HSE06 predicts that Y3CuO6 (P-1) (temperature: 300, grain: 10) has a lattice thermal cond. κ$_{latt}$ ∥ c (T = 300 K, HSE06, Boltzmann eq.) of 5.80 W m⁻¹ K⁻¹.